Formula	Space group	System	Theory	Hole density-of-states effective mass (HSE06) [mₑ]
ZnAlAsS	R3m, rhombohedral	carriers: holes	HSE06 with spin-orbit coupling where it matters, at 300 K	0.54
SrAl2S4	Cccm	-	HSE06 with spin-orbit coupling where it matters, at 300 K	2.94
AgIn$_2$PSe$_2$	I$\bar{4}$m2, tetragonal	carriers: holes	HSE06 with spin-orbit coupling where it matters, at 300 K	0.55
Mg2GeO4	Fd-3m	-	HSE06 with spin-orbit coupling where it matters, at 300 K	5.45
ZnAlON	Pmc2$_1$, orthorhombic	-	HSE06 with spin-orbit coupling where it matters, at 300 K	1.63
ZnIn2SnP4	I-42m	carriers: holes	HSE06 with spin-orbit coupling where it matters, at 300 K	0.65
Sn$_3$WO$_6$ (tin tungsten oxide)	C2/c, monoclinic	carriers: holes	HSE06 with spin-orbit coupling where it matters, at 300 K	3.19
CsIn5S8	C2/m	-	HSE06 with spin-orbit coupling where it matters, at 300 K	3.31